r2SCAN+rVV10 run on KCd4P3 [P4/mmm] finished: D_calc = 4.96 g/cm^3, cohesion energy = 2.35 eV/atom
rev-vdW-DF2 run on 1T-TaS2 [P-3m1] finished: D_calc = 7.08 g/cm^3, D(E_F) = 0.504 per eV per atom; vs experiment: density 7.16 g/cm³ (1s, x-ray)
r2SCAN+rVV10 run on PtSrBaK [#156] finished: D_calc = 3.93 g/cm^3, cohesion energy = 3.27 eV/atom, D(E_F) = 0.494 per eV per atom
PBE run on Sc2Co [I4/mcm] finished: D_calc = 4.42 g/cm^3, E_hull (compound itself excluded from the hull) = 17 meV per atom, cohesion energy = 4.68 eV/atom, D(E_F) = 1.23 per eV per atom
r2SCAN run on SnAc2Te [#166] finished: D_calc = 7.29 g/cm^3, E_hull (compound itself excluded from the hull) = 11 meV per atom, cohesion energy = 4.54 eV/atom, D(E_F) = 0.10 per eV per atom
r2SCAN run on ordered Cs0.5Li0.5YO2 [#160] finished: D_calc = 4.98 g/cm^3, E_hull (compound itself excluded from the hull) = 57 meV per atom, cohesion energy = 5.71 eV/atom
r2SCAN run on Ni12BaB6 [#166] finished: D_calc = 7.62 g/cm^3, E_hull (compound itself excluded from the hull) = -30 meV per atom, cohesion energy = 5.32 eV/atom, D(E_F) = 0.47 per eV per atom
r2SCAN run on Ga2IrRh [#225] finished: D_calc = 13.15 g/cm^3, E_hull (compound itself excluded from the hull) = -2 meV per atom, cohesion energy = 5.13 eV/atom, D(E_F) = 0.39 per eV per atom
r2SCAN run on β-As2Te3 finished: D_calc = 5.99 g/cm^3, E_hull (compound itself excluded from the hull) = 27 meV per atom, cohesion energy = 2.48 eV/atom; vs experiment: As2Te3 (C2/m): cohesive energy 2.64 eV per atom (heats of formation); As2Te3 (monoclinic, C2/m): density 6.25 g/cm³
PBE run on ZnPt2Cs [#65] finished: D_calc = 8.36 g/cm^3, E_hull (compound itself excluded from the hull) = 16 meV per atom, cohesion energy = 3.51 eV/atom, D(E_F) = 0.71 per eV per atom
r2SCAN+rVV10 run on Ni4Y3I [#187] finished: D_calc = 6.33 g/cm^3, E_hull (compound itself excluded from the hull) = 29 meV per atom, cohesion energy = 4.83 eV/atom, D(E_F) = 0.79 per eV per atom
r2SCAN run on Sc8CuK7Cl16F16 [#42] finished: D_calc = 2.47 g/cm^3, E_hull (compound itself excluded from the hull) = 18 meV per atom, cohesion energy = 4.72 eV/atom